Compound & Space group & Functional & Mean electron mass [m_e] \\
\hline
BaB$_{12}$H$_{12}$ & P31c & r²SCAN & 1.00 \\